DFT results

ScIrAg6 (Fm-3m), on the lattice of ScIrRh6 by DFT (r2SCAN) => mean distance to the closest neighbouring atom 2.717 angstrom, mean distance d<sub>avg</sub> of the 12 nearest atoms from the Ag site 2.717 angstrom
CrB-type BNb, (001) plane strained biaxially by +1.6%, remaining dimensions unchanged by DFT (r2SCAN) => mean distance to the closest neighbouring atom 2.157 angstrom, min. B–1NN distance 1.882 angstrom, first-shell B bond distance (max.) 1.882 angstrom